First-principles data

1. monoclinic ZrO2 [P21/c], Cl on O's site next to interstitial F, charge -1, spin 1/2, on the O site with 3 Zr at a mean 2.09 Å, about C1 symmetry, nucleus: Zr with 7 O at 2.06 to 2.28 Å, 3.16 Å from the atom with the most spin: hybrid DFT (HSE06) (remark: hardly checked against measurements for such a metal; much of the isotropic part may be the PAW potential's error; the isotropic part is numerically unsure by about 3 MHz; the orbital term is left out, and may be large; the isotropic part lacks core polarization) ⁹¹Zr isotropic hyperfine coupling constant 24.5 MHz
2. HfZrO₄ [#7], S-for-O substitution (SO), polar orthorhombic phase, Hf and Zr in alternate (001) planes, charge -1, spin 1/2, on the O site with 1 Hf and 2 Zr at a mean 2.11 Å, about C1 symmetry, nucleus: Zr with 7 O at 2.09 to 2.22 Å, 3.19 Å from the atom with the most spin: r2SCAN on HSE06 geometries (remark: hardly checked against measurements for such a metal; much of the isotropic part may be the PAW potential's error; the isotropic part is numerically unsure by about 3 MHz; the orbital term is left out, and may be large; the isotropic part lacks core polarization; in a test radical the isotropic part was over 25% off the all-electron value) ⁹¹Zr isotropic hyperfine coupling constant 33.3 MHz